According to PBEsol, neutral H at an interstitial site (H(i)) in HfMoN2 [P-6m2, hexagonal] (supercell size: 36 atoms) has a largest shift of a host atom of 0.067 Å.
According to PBE, a 2D sheet of SiP has a mean distance to the nearest neighbour of 2.278 Å, a height between the outermost atoms of 4.727 Å, a lattice constant a of 3.533 Å, a lattice constant b of 20.55 Å and a mean distance from Si to its 4 nearest neighbours of 2.302 Å.
At the PBEsol level, As substituting for Se (site 3 of 3) in a sheet of In2Ga2Se3Te (16.7% As) (remark: doubtful: the moment doesn't fit the electron count, so bands are partly filled on this k-mesh) shows a net spin moment of the cell of 0.769 μB and a largest spin moment on one atom of 0.119 μB.
At the PW91 level, NiCu2 [I4/mmm, tetragonal] shows a volume of 11.5 Å³ per atom.
At the r2SCAN level, the (0001) facet of α-quartz SiO2 (7.3-Å-thick slab) shows a mean distance to the nearest neighbour of 1.577 Å, a distance between the film's outermost nuclei of 6.477 Å and a shortest distance between two atoms of 1.513 Å.
At the PBE0@PBE level, a 2D sheet of ordered SnS1.5Se0.5 [Pmc2_1, orthorhombic] (2 layers thick) (remark: doubtful) shows an electron affinity of 4.72 eV.
According to r2SCAN, the (010) facet of GaAl2Sb3 [Imm2, orthorhombic] (6.5-Å-thick slab) has an electron affinity of 4.69 eV.
According to PBEsol, the (010) facet of ordered Sn0.5Ge0.5Te [Cm, monoclinic] (4.3-Å-thick slab) has an ionization energy of 4.40 eV.